formula & symmetry & theory & remark & mixing energy relative to Mg$_{2}$Cd$_{3}$STe$_{4}$ and Zn$_{2}$Cd$_{3}$STe$_{4}$ in the Imm2 structure [meV/atom] \\
\hline
Mg3ZnCd6S2Te8 & P1 & HSE06 & doubtful: it includes the strain energy of another functional's geometry & 0.955 \\
Cd$_{3}$ZnMgSTe$_{4}$ & No. 9 & vdW-DF2 & doubtful: it includes the strain energy of another functional's geometry & 0.683 \\